DFT results

At the r2SCAN+rVV10 level, one He atom in glassy CaMgSi2O6 (at one cell's bottleneck, in a ring of 2 Mg, 3 Si and 5 O atoms, centred 1.86 Å from the nearest atom of the undisturbed glass, closest contact He to O 2.12 Å) (remark: a learned potential made the glass) shows a length of the hop over the barrier of 5.2 Å, a largest net move of an atom of the glass in the hop over the barrier of 0.2 Å, a barrier of that single hop from its shallower side (at coarser settings) of 0.87 eV and a barrier of that single hop from its deeper side (at coarser settings) of 0.96 eV. According to r2SCAN+rVV10, one CO2 molecule in glassy GeSe2 (single-cell bottleneck, center-to-nearest-atom distance 2.62 Å in the pristine glass, closest approach 2.85 Å between O and Se) (remark: a learned potential made the glass; the top is approximate, as no saddle converged) has a length of the hop over the barrier of 3.0 Å, a largest net move of an atom of the glass in the hop over the barrier of 0.6 Å, a barrier of that single hop from its shallower side (at coarser settings) of 0.06 eV and a barrier of that single hop from its deeper side (at coarser settings) of 0.53 eV. According to r2SCAN+rVV10, one Ne atom in glassy SnO2 (at one cell's bottleneck, in a ring of 6 Sn and 6 O atoms, centred 1.53 Å from the nearest atom of the undisturbed glass, closest contact Ne to O 2.14 Å) (remark: a learned potential made the glass; bonds of the glass change) has a length of the hop over the barrier of 4.1 Å, a largest net move of an atom of the glass in the hop over the barrier of 0.4 Å, a barrier of that single hop from its shallower side (at coarser settings) of 1.22 eV and a barrier of that single hop from its deeper side (at coarser settings) of 1.88 eV. At the r2SCAN+rVV10 level, one Ne atom in glassy MgSiO3 (at one cell's bottleneck, in a ring of 1 Mg, 4 Si and 5 O atoms, centred 1.77 Å from the nearest atom of the undisturbed glass, closest contact Ne to O 2.28 Å) (remark: a learned potential made the glass) shows a length of the hop over the barrier of 6.5 Å, a largest net move of an atom of the glass in the hop over the barrier of 0.2 Å, a barrier of that single hop from its shallower side (at coarser settings) of 1.74 eV and a barrier of that single hop from its deeper side (at coarser settings) of 1.75 eV. According to r2SCAN+rVV10, one H2 molecule in organosilicate glass (SiCOH) with 25% of its bridges as Si-CH2-Si (Si32C16O48H32 model) (at one cell's bottleneck, in a ring of 8 Si, 2 C and 6 O atoms, centred 2.17 Å from the nearest atom of the undisturbed glass, closest contact H to H 2.06 Å) (remark: the glass is a bond-switching model) has a length of the hop over the barrier of 5.7 Å, a largest net move of an atom of the glass in the hop over the barrier of 0.0 Å, a barrier of that single hop from its shallower side (at coarser settings) of 0.40 eV and a barrier of that single hop from its deeper side (at coarser settings) of 0.45 eV. According to r2SCAN+rVV10, one NO molecule in amorphous SiC:H with a hydrogen content of 42 at.% (simulation cell Si40C44H60) (single-cell bottleneck, center-to-nearest-atom distance 1.84 Å in the pristine glass, closest approach 1.84 Å between N and H) (remark: the glass is a bond-switching model; the search can miss sites where the gas takes an electron or reacts; for the intact gas, which may also react with the glass) has a length of the hop over the barrier of 1.6 Å, a largest net move of an atom of the glass in the hop over the barrier of 1.6 Å, a barrier of that single hop from its shallower side (at coarser settings) of 1.03 eV and a barrier of that single hop from its deeper side (at coarser settings) of 1.41 eV. At the r2SCAN+rVV10 level, one Ar atom in amorphous Ta3N5 (at one cell's bottleneck, in a ring of 5 Ta and 5 N atoms, centred 1.58 Å from the nearest atom of the undisturbed glass, closest contact Ar to N 2.49 Å) (remark: a learned potential made the glass; bonds of the glass change; a lower path may be missing) shows a length of the hop over the barrier of 5.3 Å, a largest net move of an atom of the glass in the hop over the barrier of 2.0 Å, a barrier of that single hop from its shallower side (at coarser settings) of 0.99 eV and a barrier of that single hop from its deeper side (at coarser settings) of 5.49 eV. At the r2SCAN+rVV10 level, one CH4 molecule in amorphous As2Se3 (at one cell's bottleneck, centred 2.14 Å from the nearest atom of the undisturbed glass, closest contact H to As 2.55 Å) (remark: a learned potential made the glass; one of the path's saddles is unconfirmed, so the barrier may be too low; a lower path may be missing) shows a length of the hop over the barrier of 1.7 Å, a largest net move of an atom of the glass in the hop over the barrier of 0.6 Å, a barrier of that single hop from its shallower side (at coarser settings) of 0.05 eV and a barrier of that single hop from its deeper side (at coarser settings) of 0.22 eV. According to r2SCAN+rVV10, one Kr atom in glassy HfAl2O5 (at one cell's bottleneck, in a ring of 1 Al, 4 Hf and 5 O atoms, centred 1.61 Å from the nearest atom of the undisturbed glass, closest contact Kr to Al 2.43 Å) (remark: a learned potential made the glass; bonds of the glass change; a lower path may be missing) has a length of the hop over the barrier of 2.8 Å, a largest net move of an atom of the glass in the hop over the barrier of 1.2 Å, a barrier of that single hop from its shallower side (at coarser settings) of 0.10 eV and a barrier of that single hop from its deeper side (at coarser settings) of 4.14 eV. According to r2SCAN+rVV10, one He atom in glassy MgAl2O4 (at one cell's bottleneck, in a ring of 2 Al, 2 Mg and 4 O atoms, centred 1.87 Å from the nearest atom of the undisturbed glass, closest contact He to Al 2.05 Å) (remark: a learned potential made the glass) has a length of the hop over the barrier of 4.0 Å, a largest net move of an atom of the glass in the hop over the barrier of 0.1 Å, a barrier of that single hop from its shallower side (at coarser settings) of 0.54 eV and a barrier of that single hop from its deeper side (at coarser settings) of 1.18 eV. At the r2SCAN+rVV10 level, one Xe atom in hydrogenated amorphous silicon, with 10% H (modelled as H12Si108) (at one cell's bottleneck, in a ring of 11 Si atoms, centred 2.19 Å from the nearest atom of the undisturbed glass, closest contact Xe to Si 2.90 Å) (remark: a learned potential made the glass; bonds of the glass change; a lower path may be missing) shows a length of the hop over the barrier of 3.3 Å, a largest net move of an atom of the glass in the hop over the barrier of 1.7 Å, a barrier of that single hop from its shallower side (at coarser settings) of 1.32 eV and a barrier of that single hop from its deeper side (at coarser settings) of 1.88 eV. According to r2SCAN+rVV10, one N2 molecule in glassy Y2O3 (at one cell's bottleneck, in a ring of 4 Y and 4 O atoms, centred 1.6 Å from the nearest atom of the undisturbed glass, closest contact N to O 2.19 Å) (remark: a learned potential made the glass; bonds of the glass change; the gas is partly an ion, which semilocal DFT favours; a lower path may be missing) has a length of the hop over the barrier of 4.1 Å, a largest net move of an atom of the glass in the hop over the barrier of 0.5 Å, a barrier of that single hop from its shallower side (at coarser settings) of 1.02 eV and a barrier of that single hop from its deeper side (at coarser settings) of 2.22 eV.